DFT results

We ran DFT-HSE06 on RbGeBr2Cl [P4/mmm] and found that its computed Eg is 0.7 eV.
We ran r²SCAN+U shifted to the HSE06 gap on CsAg2CeCl6 [R-3] and found that its refractive index at 589 nm (E ⊥ c) is 1.64 and its index of refraction for c-polarized light (589 nm) is 1.62.
We ran DFT-HSE06 on V2Se3S [Pm] and found that its computed Eg is 0.0 eV.
When Mn2AsO6 [P42/mnm] is calculated with r²SCAN+U, the mean Bader basin volume V_Bader of Mn is 7.1 Å^3, the mean Bader basin volume V_Bader of As is 6.1 Å^3 and the mean Bader basin volume V_Bader of O is 11.1 Å^3.